Calculations on Be on Nb's site in amorphous NbN (mean over sites) with PBEsol on r²SCAN geometries (remark: not checked against measurements; a learned potential made the glass; some hops end in hardly any well; sites were chosen for an easy hop of the host's atom) yield a vacancy-mediated migration barrier into an adjacent Nb vacancy of 0.83 eV.